DFT results

PBEsol on r2SCAN+rVV10 geometries run on SrZrO3 (perovskite, 8 f.u.) with 1 Sc-for-Zr and 1 Ta-for-Zr substitutions, lowest arrangement found, stress-free, space group P-1, pseudocubic axes a ≤ b ≤ c (remark: not checked against measurements) finished: average BEC of Sr along a = 2.47 e, mean Sr BEC along b = 2.51 e, mean cc component of the Born effective charge tensor of Sr = 2.52 e, average BEC of Zr along a = 5.96 e, mean Zr BEC along b = 5.94 e, mean cc component of the Born effective charge tensor of Zr = 5.92 e
PBEsol on r2SCAN+rVV10 geometries run on SrZrO3 (perovskite, 8 f.u.) with Ga-for-Zr substitution (×2) and O vacancy (×1), lowest arrangement found, stress-free, space group Amm2, pseudocubic axes a ≤ b ≤ c (remark: not checked against measurements) finished: average BEC of Sr along a = 2.51 e, mean Sr BEC along b = 2.51 e, mean cc component of the Born effective charge tensor of Sr = 2.51 e, average BEC of Zr along a = 5.70 e, mean Zr BEC along b = 5.70 e, mean cc component of the Born effective charge tensor of Zr = 5.92 e